{"compound": "Cd₂HfSnO₆", "space_group": "No. 146", "system": "Bi substitutional on Sn (BiSn), 1 out of 4", "method": "LDA", "theoretical widest DOS gap near the Fermi level E_F [eV]": 0.673, "theoretical energy of the lowest unoccupied state relative to the highest occupied state [eV]": 0.000}
{"compound": "ThNiPb", "space_group": "No. 216", "method": "HSE", "remark": "doubtful: it includes the strain energy of another functional's geometry", "heat of formation [eV per atom]": -0.65}
{"compound": "TaPt6Al", "space_group": "P4/mmm", "system": "neutral Al vacancy, 32-atom cell, from the pure elements", "method": "HSE", "remark": "doubtful: it includes the strain energy of another functional's geometry", "formation energy [eV]": 3.31}
{"compound": "ScZrTiAl", "space_group": "P4/nmm", "system": "(100) surface, 6.2 Å film", "method": "HSE", "vacuum work function [eV]": 3.56}
{"compound": "Pt₃Au", "space_group": "No. 221", "method": "GGA-PBEsol", "average volume per atom [Å³ per atom]": 15.5}
{"compound": "X2 phase yttrium orthosilicate", "system": "Pb substitutional on Y (PbY) (6-fold site), 1 out of 8", "method": "MACE-MPA-0 (machine-learned potential)", "ΔE_sub [eV]": 7.02}
{"compound": "inverse spinel cobalt orthotitanate", "space_group": "No. 74", "system": "Zr substitutional on Ti (ZrTi), 1 out of 4", "method": "BLYP", "remark": "not the ground state; doubtful: it includes the strain energy of another functional's geometry", "ΔE_sub [eV]": -0.48}
{"compound": "PtAu₁₅", "space_group": "No. 187", "system": "neutral interstitial N atom (Nᵢ), 32-atom supercell", "method": "r²SCAN", "maximum host-atom displacement Δr_max [Å]": 0.416}